Simulation summary

Calculations on the F_O-C_O associate in low quartz (silica) (net spin 1 μB at charge 0 and 0 μB at charge -1) with DD-r²SCAN (remark: such values missed their lab check) yield a reorganization energy in charge state 0, from the optimized geometry of charge state -1 of 1.24 eV, a Huang–Rhys factor for lattice relaxation after the charge-state change -1 → 0, evaluated in charge state 0 of 20, an effective vibrational energy ħΩ of the charge 0 state along the 0/-1 configuration coordinate of 53 meV, a reorganization energy in charge state -1, from the optimized geometry of charge state 0 of 1.25 eV, a Huang–Rhys factor for lattice relaxation after the charge-state change 0 → -1, evaluated in charge state -1 of 19 and an effective vibrational energy ħΩ of the charge -1 state along the 0/-1 configuration coordinate of 56 meV.
With a collision-limit estimate on PBE0-D3(BJ), we obtain for the gas-phase reaction ZrCpBr3 → ZrCpBr2 + Br (remark: not checked against measurements) a log10 of an upper bound on the high-pressure rate constant in s⁻¹ at 200 °C of -25.9, a log10 of an upper bound on the high-pressure rate constant in s⁻¹ at 300 °C of -18.4 and a log10 of an upper bound on the high-pressure rate constant in s⁻¹ at 400 °C of -13.2.
With HSE06 hybrid DFT, we obtain for polar orthorhombic (Pca21) ZrO2 with Si on 3.12% of the cation sites and Ti on 3.12% of the cation sites (stress-free, one quasi-random Zr30SiTiO64 cell, single domain, axis 1 the long one and 3 along the polarization as counted from fluorite) (remark: not checked against measurements; the polar phase is strongly distorted) a piezoelectric stress constant e31 of -1.48 C/m², a piezoelectric stress constant e32 of -1.87 C/m², a piezoelectric stress constant e15 of -0.23 C/m² and a piezoelectric stress constant e24 of 1.07 C/m².
Calculations on the formation of SiH2CH3* and H* from SiH3CH3* on the Ni/Si-terminated NiSi(111) slab with CH2CHCH2 preadsorbed at a surface density of 1.7 nm⁻² (1.16 nm² cell) with harmonic transition-state theory on r²SCAN+rVV10//rev-vdW-DF2 (remark: the same calculation in rev-vdW-DF2 missed its lab check on clean surfaces' barriers) yield a log10 of the forward rate coefficient in s⁻¹ at 200 °C of 12.6, a log10 of the forward rate coefficient in s⁻¹ at 300 °C of 12.4, a log10 of the forward rate coefficient in s⁻¹ at 400 °C of 12.3, a log10 k_b (s⁻¹ per site, unit coverages) at 300 °C of 1.8 and a log10(s_r) at 300 °C, with s_r the reactive sticking coefficient without blocking by the layer of -0.1.
With DD-PBE0 on r²SCAN geometries, we obtain for Rh interstitial in a-TeO2 (charge 0, mean over cells) (remark: not checked against measurements; a learned potential made the glass; a lower path may be missing) a barrier for 10 Å migration out of its deepest site of 2.08 eV.
With HSE06 hybrid DFT, we obtain for an O vacancy with 2 F atoms added near the interface between orthorhombic Hf0.5Zr0.5O2(100) and amorphous SiO2 (1.9 Å into the amorphous SiO2 from interface 1) (remark: one site in one model; the defect moves or rebonds away from this site; a nearby site is lower; a lower state of another sort isn't counted; not checked against measurements) a binding energy (positive if bound) relative to 2 separate atoms of interstitial F 5.9 Å into the amorphous SiO2 (Fermi level at the VBM of orthorhombic Hf0.5Zr0.5O2) of 5.68 eV.
With HSE06 hybrid DFT, we obtain for F on O's site next to Sr on Hf's site in monoclinic HfO2 (P21/c) (charge 0, spin 1/2, on the O site with 3 Hf at a mean 2.08 Å, about C1 symmetry, nucleus: Sr with 1 F at 2.30 Å and 6 O at 2.31 to 2.47 Å, part of the defect, 2.37 Å from the atom with the most spin) (remark: this charge is never the stable one) a spin density integrated over the atom's Voronoi cell of 0.018 electrons, a s-orbital spin population in the atom's PAW sphere of 0.008 electrons, a net p-electron spin within the atom's projector augmented-wave sphere of 0.010 electrons, a d contribution to the site's PAW-sphere spin magnetisation of 0.010 electrons and a f-orbital spin population in the atom's PAW sphere of 0.002 electrons.
Calculations on the dissociation of adsorbed Al(C2H5)3 into adsorbed Al(C2H5)2 and C2H5 on the Al/Rh-terminated RhAl(110) surface bearing 5.9 Cl atoms per nm² (1.01 nm² cell) with r²SCAN+rVV10//rev-vdW-DF2 (remark: the same calculation in rev-vdW-DF2 missed its lab check on clean surfaces' barriers; the layer rearranges into a higher form than its reference, and a lower one may exist; it may split as it lands; the saddle has no imaginary mode on a rigid slab) yield a forward barrier E_a,fwd, referenced to the adsorbed reactant of 0.46 eV.
With harmonic transition-state theory on rev-vdW-DF2, we obtain for the conversion of adsorbed Hf(NH2)Cl4 to adsorbed Hf(HCl)(NH)Cl3 on the Hf/N-terminated HfN(100) surface (remark: this method missed its lab check on barriers; no saddle was found on the path) a log10 of the forward rate coefficient in s⁻¹ at 200 °C of -3.6, a log10 of the forward rate coefficient in s⁻¹ at 300 °C of -0.4 and a log10 of the forward rate coefficient in s⁻¹ at 400 °C of 1.9.
With HSE06 on r²SCAN geometries, we obtain for an O atom (bonded to 3 In and 1 Ga; 2.72 Å from the defect) at interstitial H (charge -1; as a hydroxyl; nearest metals Ga at 2.3 Å, Ga at 2.5 Å, In at 2.6 Å, In at 3.1 Å and In at 3.2 Å) in amorphous In-Ga-Zn oxide (In:Ga:Zn = 3:2:1) (remark: such values missed their lab check; a learned potential made the glass; metals trap two of the electrons, and in HSE06 such forms are almost never as stable as charge +1; includes a lasting rearrangement of the glass) a ¹⁷O QCC (C_Q) of 2.61 MHz.
With RPBE ΔSCF on r²SCAN+rVV10 geometries, we obtain for a Si atom (bonded to H and 3 N) of intact adsorbed SiH(NMe2)3 on bare (001) surface of C54-TiSi2 (coverage 0.64 per nm²) (remark: not checked against measurements; the thin slab distorts; the surface is metastable, as it has a lower form; the hole is probably overscreened in this small cell) a core-level Si 2p3/2 binding-energy shift (relative to Si bonded to H and 3 N in gaseous SiH(NMe2)3, after adding the adsorbate-free surface's work function) of -0.46 eV.
With r2SCAN meta-GGA, we obtain for h-BN-like Zn0.67Mg0.33O with 4.17% La and 2.08% compensating vacancies on the cation sublattice, constrained to be planar (stress-free, one quasi-random Zn29Mg16La2O48 cell) (remark: not checked against measurements) an energy difference from the wurtzite phase, E − E_wurtzite of 46.1 meV per formula unit.